CuLa₃S₇Si(101̄0) (space group P6₃), S-terminated, with S and La beneath; r²SCAN; surface formation energy: 0.66 J/m^2
BaSr5Te6 (space group C2/m), (10-1) surface, ending in BaSr5Te6 over BaSr5Te6; r²SCAN+rVV10; surface formation energy: 0.42 J/m^2
Ca3TeO6 (space group P21/c), (010) surface, ending in O over O and CaO; r²SCAN; surface formation energy: 1.46 J/m^2
BaPt(0001) (space group P6₃/mmc), terminated by half a plane of Pt, with Ba beneath; r²SCAN; surface formation energy: 0.77 J/m^2
Chevrel phase HoMo₆Se₈(112̄0), Se-terminated, with Se and Mo beneath; r²SCAN; surface formation energy: 0.44 J/m^2
As₂HfTe₂Zr(010) (space group Imm2), As-terminated, with HfZrTe₂ beneath; r²SCAN; surface formation energy: 0.38 J/m^2
N₁₀Si₇Sr(010) (space group Pc), N-terminated, with Sr, 2 Si and 2 N beneath; r²SCAN; surface formation energy: 2.17 J/m^2
Ba2LaInSe4 (space group P2/m), (111) surface, ending in Se over Ba2LaInSe2; r²SCAN+rVV10; surface formation energy: 0.40 J/m^2
LuO₆V₂(001) (space group P1̄), O-terminated, with O and V beneath; r²SCAN+U; surface formation energy: 0.84 J/m^2
Heusler Pd₂SbY(110), Pd2SbY-terminated, with Pd2SbY beneath; r²SCAN; surface formation energy: 0.95 J/m^2
olivine-type Ca₂Se₄Si(100), Ca-terminated, with 2 Se beneath; r²SCAN+rVV10; surface formation energy: 0.58 J/m^2
CoNa₃O₃(001) (space group P1̄), Na-terminated, with O beneath; r²SCAN+U; surface formation energy: 0.71 J/m^2
GeS₈V₄(110) (space group I4̄m2), terminated by 2 S, with 2 S and 2 V beneath; r²SCAN; surface formation energy: 0.39 J/m^2
YMnRuSi2 (space group I-4m2), (001) surface, ending in half a plane of Y over Si; r²SCAN; surface formation energy: 2.00 J/m^2
BaO₇SrTa₂(100) (space group Immm), BaO7SrTa2-terminated, with BaO7SrTa2 beneath; r²SCAN; surface formation energy: 0.99 J/m^2
P₆Sb₄Se₁₈(100) (space group P2₁/c), terminated by 2 Se, with Se beneath; r²SCAN+rVV10; surface formation energy: 0.43 J/m^2